the Nb–I pair (neutral atoms, isolated) (lowest potential curve found, separated-atom asymptote set to zero) was studied in scalar-relativistic ωB97M-V (remark: not checked against measurements), where its two-body interaction energy at 1.4 Å separation equals 57.00 eV, its two-body interaction energy at 1.5 Å separation equals 37.72 eV, its two-body interaction energy at 1.6 Å separation equals 24.42 eV, its two-body interaction energy at 1.8 Å separation equals 9.120 eV, its two-body interaction energy at 2 Å separation equals 2.010 eV and its two-body interaction energy at 2.2 Å separation equals -1.425 eV.
O at an interstitial site adjacent to O at an interstitial site in beta-trisilicon tetranitride (charge -1, spin 1/2, about C1 symmetry, nucleus: Si with 4 N at 1.72 to 1.75 Å, 2.65 Å from the atom with the most spin) was studied in PBEsol on HSE06 geometries (remark: the isotropic part lacks core polarization), where its Fermi-contact hyperfine coupling a for silicon-29 equals -50.5 MHz and its b(²⁹Si) (A∥ = a + 2b) equals -4.37 MHz.
Within LAK + Landauer transport, the Σ89 (850)[001] symmetric tilt grain boundary in fcc Al (remark: the same calculation in r2SCAN missed its lab check) is found to have a Sharvin-corrected specific resistance of 0.426 fΩ m², a ⟨R⟩, average electron reflection probability of 36.7 % and an area-normalized Landauer conductance of 0.8628 ×10¹⁵ S/m².
Within PBE0-D3(BJ)//ωB97X-D3(BJ), the reaction OsOCl4(g) + e⁻ → OsCl4⁻(g) + O(g) (remark: not checked against measurements) is found to have a thermochemical threshold Eth(0 K) of 0.60 eV.
Within r²SCAN + Landauer transport, ruthenium in the core of the Σ = 19 (116)[1-10] symmetric tilt CSL boundary in bcc molybdenum (on Mo sites, solute coverage 1.63 atoms/nm²) (remark: this method missed its lab check on pure metals' clean boundaries; may not be converged) is found to have an excess specific resistance relative to the clean boundary of -0.016 fΩ m², a Sharvin-corrected specific resistance of 0.835 fΩ m², a ⟨R⟩, average electron reflection probability of 50.8 % and an area-normalized Landauer conductance of 0.6079 ×10¹⁵ S/m².
Cl at an interstitial site in cubic ordered In0.75Al0.25As [P-43m, cubic] (chemically ordered alloy) was studied in DD-RSH-CAM, where its shortest Cl–Al separation, defect charge +1 equals 2.25 Å.
Within PBEsol + harmonic transition-state theory on rescaled r²SCAN geometries and vibrations, F migration by the interstitial mechanism in TaSi2 [P6222] (in the fastest direction, nearly isotropic, under 1 bar of F2, as if the solution stayed dilute and no compound formed) (remark: not checked against measurements) is found to have a log10 permeability in atoms/(m·s) at 100 °C of -3.3, a log10 permeability in atoms/(m·s) at 400 °C of 6.1 and a log10 permeability in atoms/(m·s) at 800 °C of 10.6.
Cl on O's site in amorphous In-Ga-Zn oxide (In:Ga:Zn = 1:4:1) (at an O site originally bonded to Ga at 1.83 Å, Ga at 1.92 Å, Ga at 2.15 Å) was studied in DD-PBE0 (remark: a learned potential made the glass; not checked against measurements; one site in one model; includes a lasting rearrangement of the glass), where its trap depth Ec − Et (+/-) equals -0.18 eV.